First-principles data

| compound | functional | computed band gap E_g of the bottom layer [eV] | computed band gap E_g of the top layer [eV] |
|---|---|---|---|
| ZrSSe on HfSe2 | HSE06 with r²SCAN's spin-orbit shift | 1.13 | 1.38 |
| 1L-ZrSSe/1L-MoS2 | HSE06 with r²SCAN's spin-orbit shift | 2.07 | 1.38 |